Simulation summary

With r2SCAN, we obtain for the In–Pd antisite pair in Pd3In (space group Pm-3m, #221) (charge: 0) an energy required to interchange two atoms on nearby lattice sites of 0.61 eV.

Calculations on the Ga–Zn antisite pair in indium gallium zinc oxide (space group R3m, #160) (charge: 0) with r2SCAN yield an energy required to interchange two atoms on nearby lattice sites of -0.17 eV.

Calculations on the Cu–In antisite pair in Cu17In2 (space group R-3m, #166) (charge: 0) with r2SCAN yield an energy required to interchange two atoms on nearby lattice sites of 0.97 eV.

With r2SCAN, we obtain for Mg and Si on each other's sites in CaMg3SiN4 (space group I41/a) (charge: 0) an energy required to interchange two atoms on nearby lattice sites of 1.31 eV.